First-principles data

| compound | space group | case | functional | mean nearest-neighbor separation [Å] | separation of the film's two opposite outermost atomic planes [Å] | minimum distance between any two atoms [Å] |
|---|---|---|---|---|---|---|
| La3Pt2NiZnSn2 | Amm2, orthorhombic | (010) face, 12.9 Å film | r2SCAN meta-GGA | 2.806 | 11.40 | 2.669 |
| TaNi3 | P6_3/mmc, hexagonal | (0001) face, 8.5 Å film | r2SCAN meta-GGA | 2.503 | 6.300 | 2.489 |
| Pb2Ti3O8 | C2/m, monoclinic | (110) face, 16.0 Å film | HSE06 hybrid DFT | 1.947 | 14.09 | 1.726 |
| CsPbTlBr6 | P312, trigonal | (11-20) face, 11.3 Å film | r2SCAN meta-GGA | 2.832 | 11.13 | 2.583 |
| AgCu3 | P4/mmm, tetragonal | (110) face, 7.6 Å film | r2SCAN meta-GGA | 2.499 | 6.080 | 2.396 |
| FeAsTe | P2_1/c, monoclinic | (010) face, 9.1 Å film | HSE06 hybrid DFT | 2.383 | 7.964 | 2.292 |
| Mg2AgGaS4 | I-42m, tetragonal | (100) face, 8.5 Å film | r2SCAN meta-GGA | 2.301 | 8.777 | 2.192 |
| Nb2CuC MAX phase | - | (11-20) face, 4.7 Å film | r2SCAN meta-GGA | 2.164 | 3.026 | 2.045 |